{"compound": "BeZn3Te4", "space_group": "I-42m", "system": "(100) surface, 6.0 Å film", "method": "DFT-HSE06", "electron affinity (EA) [eV]": 4.33}
{"compound": "Ga₃Al₂N₂P₃(100) surface", "space_group": "I-4m2", "system": "7.2 Å slab", "method": "DFT-r2SCAN", "electron affinity (EA) [eV]": 4.15}